Computed values

gaseous SbHBr (name: bromohydridoantimony) was studied in binary-encounter-Bethe (BEB) theory on G0W0 levels//ωB97X-D3(BJ) (remark: not checked against measurements), where its total electron-impact ionization cross section at 10 eV equals 0.248 Å², its total electron-impact ionization cross section at 12 eV equals 1.09 Å², its total electron-impact ionization cross section at 15 eV equals 3.04 Å², its total electron-impact ionization cross section at 20 eV equals 5.60 Å², its total electron-impact ionization cross section at 30 eV equals 8.48 Å² and its total electron-impact ionization cross section at 50 eV equals 9.97 Å².